Formula, Symmetry, Case, Method, Remark, Result
CdI2-type silicon disulfide, -, "isolated sheet, 3 layers", HSE06+D3, -, electron effective mass 0.26 m_e
CrRu2, "Pnma, orthorhombic", "(010)-oriented surface, 4.0 Å film", PBEsol+SOC, -, magnetization M 0.4 μ_B/atom
Ba2AgGa3, Fmmm, "Rb substituting for Ba (next to 2 Ag and 10 Ga), 1 in 8", HSE06 hybrid DFT, -, ΔE_sub 1.7 eV
beta-As2Te3, R-3m, "S substituting for As, 1 in 14", SG4, doubtful: it includes the strain energy of another functional's geometry, ΔE_sub 1.3 eV
Cl6Cu2Mo, -, "neutral chlorine-site vacancy in a sheet, 36-atom cell", r2SCAN+D3(BJ), doubtful, workfunction 6.0 eV
Pb3Se2Te, "P2/m, monoclinic", "(110)-oriented surface, 3.8 Å film", DFT-LDA, -, E_vac − E_CBM 4.0 eV
Ba2SrZn, -, "(110) thin film, about 8 Å thick, with Rb for the outermost Ba", r2SCAN meta-GGA, -, N(E) within ~0.2 eV of EF 0.836 states/eV per atom
Cu2Se2Sr, "P-3m1, trigonal", "(11-20)-oriented surface, 8.2 Å film", HISS+SOC, -, theoretical bandgap 2.3 eV
Cu3Fe4O12Tm, "Im-3, cubic", "neutral hydrogen in an interstitial position, 40-atom cell", DFT (PBEsol), -, N(E) within ~0.4 eV of EF 0.784 states/eV per atom; DOS spin polarization near EF -48.60 %; largest local magnetic moment (spin contribution) 1.695 μB
montroydite (mercuric oxide), -, "substitutional arsenic impurity at the oxygen site, 1 in 16", r2SCAN+D3(BJ), -, lattice parameter a 6.726 Å; unit cell dimension b 5.527 Å; c-axis lattice parameter 3.635 Å; average nearest-neighbor distance at the 2-coordinate dopant site 2.423 Å; relative change in mean atomic volume 3.960 %
In2Al4N3P3, P3m1, "neutral N vacancy (site 2 of 3), 48-atom cell", HSE06 hybrid DFT, -, theoretical maximum gap around the Fermi energy 0.349 eV; theoretical highest occupied to lowest unoccupied eigenvalue gap 0.000 eV; largest local magnetic moment (spin contribution) 0.087 μB
CuMg4Pt, "I422, tetragonal", -, PET-OMat-S (machine-learned potential), -, average volume per atom 18 Å^3/atom